Calculations on orthorhombic AuNaTe [Pnma] with r2SCAN+rVV10 yield a density of 6.95 g/cm³, an energy above competing phases of 28 meV/atom and a cohesive energy of 3.04 eV/atom.